Simulation summary

InGaMgO4 in R3m, (11-20) surface, 8.3 Å film by optB86b-vdW => ionisation energy 6.1 eV
Y₂TaSbO₈ in No. 3 by MACE-MPA-0+D3(BJ) (machine-learned potential) => shear sound speed (polycrystalline) 3.143 km s⁻¹, θD from the mean sound velocity 447.8 K
rubidium bromide (RbBr) in No. 221, (110) slab, 5.6 Å slab by PET-MAD-S 1.6 (machine-learned potential) => surface energy per unit area 0.2 J m⁻²
GeCSi2O8 in C2 by DFT-r2SCAN => me* 0.59 mₑ
TiWGe₂Si₂ in No. 5, (100) slab, 6.2 Å slab by DFT (LDA) => mean density of states in a window of roughly ±0.2 eV centred on EF 0.711 states/eV per atom
Ta₂NbN₃ in No. 38, chlorine substitutional on nitrogen (Cl_N) (next to 2 Nb and 4 Ta), site fraction 1/15 by LAK => mean density of states in a window of roughly ±0.4 eV centred on EF 0.190 states/eV per atom
BeGePAs in No. 160, sulfur substitutional on arsenic (S_As), 14.3% S-doped by DFT-PBEsol => lattice parameter a 3.731 Å, c-axis lattice parameter 18.16 Å, average of the 4 shortest interatomic distances from the doping site 2.202 Å, change in average atomic volume -0.581 %
CoNiSi₄ in No. 123, (101) slab, 9.2 Å slab by DFT-PBE => E_vac − EF 5.0 eV